Simulation summary

crystal, symmetry, case, theory, remark, result
tetragonal perovskite BTO, -, "neutral vacancy on the O sublattice (V_O), site 1b at 0.5 0.5 0.04, O-rich", r²SCAN, -, E_f (unrelaxed) 6.46 eV; change in total magnetization 0.0 μB
Cu2Ga2TeS3, C2, "S antisite on the Te site (S_Te), in the growth that favours it most", r2SCAN with HSE06 band edges, "Its formation energy is below zero at every Fermi level, so either the crystal takes up this defect in bulk, or a competing phase that would limit it isn't listed", ΔH_f (E_F = E_VBM + E_g/2) -0.14 eV